Computed values

Calculations on the lithium copper zinc telluride LiCuZnTe2 (space group P-4m2) with hybrid DFT (HSE06) yield a ΔHf of -0.62 eV/atom.
With r2SCAN+rVV10, we obtain for the mercury cadmium zinc fluoride Hg2Cd3ZnF12 (space group Pmm2) a ΔHf of -2.22 eV/atom.
With r2SCAN+rVV10, we obtain for (S12)(CO2) (space group R-3m) a ΔHf of -0.25 eV/atom.
With r2SCANh, we obtain for CaLa15ThIr15O48 (space group P1) a ΔHf of -2.36 eV/atom.